Computed values

S-doped Ru (10-12) grain boundary (dopant at interstitial position 2, cell enlarged 2-fold); DFT (r2SCAN); segregation energy normalised per defect: -1.34 eV; γGB: 0.375 J/m^2; grain boundary excess volume: 0.469 angstrom; area-specific resistance: 0.5637 fΩ m²
Be hopping along Si¹⁺-O-Si⁴⁺ at a Si(110)/SiO2 interface, model C (across 10: Si-O-Si 135°) at +3.0% strain; PET-MAD (a learned potential); energy of formation relative to the atom in the silicon crystal: -0.359 eV; migration energy barrier: 1.21 eV
Sb-doped a-Ti0.50Si0.50/Si contact sample 23 (dopant on Si site 2, layer 1, coordination: 3 Ti + 3 Si); r2SCAN (VASP, relaxed); energy of segregation from the bulk: -1.16 eV; n-SBH change: -0.103 eV; volume change on adding the dopant: 7.91 Å³
O2 on a Rh monolayer on Ir(111) with 3/8 ML of preadsorbed O away from the pair; HSE06 (VASP); activation energy for O2 dissociation: 0.00 eV; O2 adsorption energy (dissociative): -2.31 eV; work function Φ before O2 reaches the surface: 6.37 eV
antimony incorporated on the silicon site surrounded by 2 Ti, 2 Ge and 2 Si (plane 1, site 2) in sample 4 of Si0.5Ge0.5 contacted with amorphous Ti0.33(Si,Ge)0.67; r2SCAN (VASP, relaxed); energy of segregation from the bulk: -0.663 eV; n-SBH change: -0.108 eV; volume change on adding the dopant: 9.52 Å³
niobium (110) surface with adsorbed O atoms; BEEF-vdW (VASP); adsorption energy E_ads of O at 1/4 monolayer: -4.72 eV; work function shift at 1/4 ML coverage: 0.00 eV; ω⊥ of adsorbed O at θ = 1/4 ML: 463 cm^-1
Ge hopping along Si³⁺-O-Ge(for Si⁴⁺) at a Si(110)/SiO2 interface, model C (across 13: Si-O-Si 136°) at -11.0% strain; PET-MAD (a learned potential); energy of formation relative to the atom in the silicon crystal: 0.247 eV; E_final − E_initial for the jump: 1.04 eV
Ga substituting for Si in atomic plane 2 of the interface between amorphous Ti0.50(Si,Ge)0.50 and Si0.5Ge0.5 (site 1, coordinated by 3 Ge and 1 Si, sample 4); r2SCAN (VASP, relaxed); energy of segregation from the bulk: -0.505 eV; n-SBH change: 0.189 eV; volume change on adding the dopant: 1.25 Å³